[RPBE//rev-vdW-DF2] reaction Rh(cod)(Cp)* + O* → Rh(Cp)* + cyclo[CH(O)CH2CH2CHCHCH2CH2CH]* on Rh(111) precovered with 5.1 O per nm², 1.57 nm² cell, cod: 1,5-cyclooctadiene (remark: the barrier may be too high, as the path starts above the reactants' lowest state; only an estimate, as no saddle converged): reaction barrier referenced to the separately adsorbed reactants = 3.36 eV
[r²SCAN+rVV10//rev-vdW-DF2] the reaction MoO2F2* + Al* → MoO2F* + AlF* on Mo(110) precovered with 14.3 Al per nm², 1.12 nm² cell (remark: the same calculation in rev-vdW-DF2 missed its lab check on clean surfaces' barriers; an adsorbed state may be short-lived; it may split as it lands; the path may rise further; only an estimate, as no saddle converged; further bonds break past the saddle): reaction barrier referenced to the separately adsorbed reactants = 1.13 eV
[optB88-vdW//rev-vdW-DF2] reaction CHC(CF3)O* + O* → CC(CF3)O* + OH* on the Ir(100) surface (remark: the same calculation in rev-vdW-DF2 missed its lab check): reaction barrier referenced to the separately adsorbed reactants = 0.76 eV
[rev-vdW-DF2] SiF* + H* → HF* + Si* on Pt(111) (remark: this method missed its lab check): reaction barrier referenced to the separately adsorbed reactants = 2.10 eV
[r²SCAN+rVV10//rev-vdW-DF2] Langmuir–Hinshelwood step RuCl2(CO)3* + O* → RuCl2(CO)2* + CO2* on the (0001) surface of Ru precovered with 10.1 O per nm², 1.59 nm² surface supercell (remark: the same calculation in rev-vdW-DF2 missed its lab check on clean surfaces' barriers; the barrier may be too high, as the path starts above the reactants' lowest state; the barrier may be too low, as DFT didn't follow the whole path; a lower path may have been missed; DFT didn't follow the whole path): reaction barrier referenced to the separately adsorbed reactants = 2.14 eV
[RPBE//rev-vdW-DF2] the reaction Al(CH3)2Cl* + ZrCl4* → Al(CH3)2Cl2* + ZrCl3* on Al-terminated D023-ZrAl3(110) (remark: the saddle is only one stage's, and another may be higher; DFT didn't follow the whole path): reaction barrier referenced to the separately adsorbed reactants = 1.04 eV
[optB88-vdW//rev-vdW-DF2] the reaction H2* + Cl* → HCl* + H* on Al/Cu-terminated θ-CuAl2(101) (remark: the same calculation in rev-vdW-DF2 missed its lab check): reaction barrier referenced to the separately adsorbed reactants = 1.34 eV
[optB88-vdW//rev-vdW-DF2] Langmuir–Hinshelwood reaction between Al(CH3CH(CH2)CH3)3* and RuCl2(CO)3* yielding Al(CH3CH(CH2)CH3)3Cl* and RuCl(CO)3* on the Al/Ru-terminated RuAl(110) slab (remark: the same calculation in rev-vdW-DF2 missed its lab check; close to its periodic image, so may depend on the cell's size; a much lower path may exist; only an estimate, as no saddle converged): reaction barrier referenced to the separately adsorbed reactants = 3.02 eV